First-principles data

Within r²SCAN-D4//ωB97X-D3(BJ), the gas-phase dissociative electron attachment e⁻ + AlMe2(OPh) → AlMe(OPh) + CH3⁻ (remark: not checked against measurements) is found to have a reaction threshold energy from thermochemistry at 0 K of 3.40 eV.

the gas-phase dissociative ionization e⁻ + NHEt → CH2=NH⁺ + CH3 + 2 e⁻ (parent molecule: ethylaminyl radical) was studied in CCSD(T)//ωB97X-D3(BJ) (remark: not checked against measurements), where its reaction threshold energy from thermochemistry at 0 K equals 10.72 eV.

Within PBE0-D3(BJ)//ωB97X-D3(BJ), H⁺ fragment ion production via e⁻ + Al(O)H → AlO + H⁺ + 2e⁻ in the gas phase (remark: not checked against measurements) is found to have a reaction threshold energy from thermochemistry at 0 K of 16.55 eV.

Within CCSD(T)//ωB97X-D3(BJ), the gas-phase dissociative electron attachment e⁻ + GeF2(OH) → GeF2 + OH⁻ (remark: not checked against measurements) is found to have a reaction threshold energy from thermochemistry at 0 K of 0.16 eV.

Within PBE0-D3(BJ)//ωB97X-D3(BJ), the gas-phase dissociative ionization e⁻ + BH(NMe2)2 → BH(NMe2) + NMe2⁺ + 2 e⁻ (remark: not checked against measurements; a ground state's spin is unsure; the ion is taken intact, though it has a lower isomer) is found to have a reaction threshold energy from thermochemistry at 0 K of 13.32 eV.

the gas-phase ion-pair formation e⁻ + RhCp(CO)(py) → RhCp(py)⁻ (rearranged) + CO⁺ + e⁻ (py: pyridine) was studied in r²SCAN-D4//ωB97X-D3(BJ) (remark: not checked against measurements), where its reaction threshold energy from thermochemistry at 0 K equals 14.90 eV.

the gas-phase dissociative electron attachment e⁻ + CHF=CH → C2HF⁻ + H (parent molecule: 2-fluorovinyl radical) was studied in ωB97M-V//ωB97X-D3(BJ) (remark: not checked against measurements), where its reaction threshold energy from thermochemistry at 0 K equals 2.32 eV.

Within ωB97M-V//ωB97X-D3(BJ), the gas-phase ion-pair formation e⁻ + Ga(NEtMe)2 → Ga(NEtMe)⁺ + NEtMe⁻ + e⁻ (remark: not checked against measurements) is found to have a reaction threshold energy from thermochemistry at 0 K of 7.66 eV.